Task: estimate the RPBE result for diffusion of the pair of substitutional P and a vacancy on Cu sites along the Σ5 (310)[001] symmetric tilt grain boundary in θ-CuAl2 (remark: not checked against measurements).
Answer: E_segr vs the same defect in bulk CuAl₂ (<0 = bound) -0.56 eV